First-principles data

| crystal | space group | functional | energy above the convex hull of competing phases [meV atom⁻¹] |
|---|---|---|---|
| monoclinic Au$_{2}$SiS$_{4}$ | No. 12 | r2SCAN+rVV10 | 53 |
| cubic U$_{4}$Ga$_{7}$Al$_{6}$ | No. 229 | PBE | 18 |